Computed values

harmonic transition-state theory on optB88-vdW//rev-vdW-DF2 predicts that hydrogen transfer to the surface (SiH3N(CH3)2* → SiH2N(CH3)2* + H*) on Si-terminated C54-TiSi2(111) with an initial I adatom density of 5.9 nm⁻² (1.36 nm² cell) (remark: the same calculation in rev-vdW-DF2 missed its lab check on clean surfaces' barriers; the layer has a lower arrangement that the search missed; the saddle has no imaginary mode on a rigid slab; the surface itself rearranges; any barrier to entering the layer is left out; may be too fast, as any rise to the separated fragments isn't counted) has a decadic logarithm of the reactive sticking coefficient at 300 °C in the absence of blocking by the layer of -10.8. ωB97M-V//ωB97X-D3(BJ) gives the reactant complex of the gas-phase ligand exchange WH(O)F3 + AlH3 → WH2(O)F2 + AlH2F (singlet) (remark: not checked against measurements) a relative enthalpy ΔH at 298 K (isolated reactants taken as zero) of -103.5 kJ mol⁻¹. HSE gives the oxygen vacancy with added fluorine near the interface between Si4O5N2 and (001) silicon (0.6 Å into the amorphous Si4O5N2 from interface 1) (remark: one site in one model; not checked against measurements) a binding energy of F relative to an interstitial F 4.7 Å into the amorphous Si4O5N2, EF at the valence-band maximum of Si (positive = bound) of 3.23 eV, an EB for F relative to F_i 4.7 Å into a-Si4O5N2 (EF at Si midgap, EB > 0 bound) of 2.22 eV and a fluorine binding energy relative to the interstitial 4.7 Å inside amorphous Si4O5N2, with the Fermi level at the silicon conduction band minimum (positive if bound) of 2.17 eV. r²SCAN gives an O atom (bonded to 1 Ga and 3 Zn; 3.37 Å from the defect) at an O vacancy (charge 0; the missing O was bonded to 2 Ga and 1 Zn; nearest metals Zn at 1.5 Å, Ga at 1.6 Å, Ga at 2.5 Å, Zn at 3.0 Å and Ga at 3.3 Å) in amorphous Ga-Zn mixed oxide with a molar Ga-to-Zn ratio of 1:1 (remark: such values missed their lab check; a learned potential made the glass; the sign means little, as η is near 1) a C_Q(¹⁷O) of 2.35 MHz and an EFG asymmetry parameter η of 0.96. rev-vdW-DF2 predicts that surface Co(CO)3(NO) splitting into Co(CO)3 and NO, all adsorbed, on Al/Co-terminated CoAl(110) precovered with 4.4 CH3 per nm² (0.91 nm² cell) (remark: the barrier may be too high, as the path starts above the reactants' lowest state; the saddle has no imaginary mode on a rigid slab; the layer rearranges into a higher form than its reference, and a lower one may exist) has a breaking Co-N bond distance at the TS of 2.71 Å, a Bader charge on the adsorbate in the transition state (net) of -2.31 e and a ZPE(TS) − ZPE(reactant state) of -0.04 eV. rev-vdW-DF2 predicts that Re3 cluster adsorbed on monolayer MoSe2 (unreacted with the surface) (remark: the same calculation in r2SCAN+rVV10 missed its lab check; rests on an intact structure that is metastable against reacting with the surface) has a total energy difference, heaped or upright configuration minus flat-lying configuration of -1.24 eV. r²SCAN predicts that copper on the aluminum site in PtAl2 [Fm-3m] has a Bader charge on Cu of 0.15 e, a μ(Cu) of 0 μB, a defect relaxation volume of -2.4 Å3, a nearest Cu–Pt separation of 2.57 Å and a nearest Cu–Al separation of 2.92 Å. PBEsol on HSE06 geometries gives selenium on a lattice site neighboring fluorine in an interstitial position in Si (charge 0, spin 1/2, about Cs symmetry, nucleus: Si with 3 Si at 2.34 Å and 1 Se at 2.41 Å, 4.15 Å from the atom with the most spin) (remark: probably depends on the cell's size; sensitive to the k-mesh) a Voronoi spin population of the atom of 0.051 electrons.